Computed values

- As2 Na2 O1 Ti2 in I4/mmm: r2SCAN V/N 18.0 Å³/atom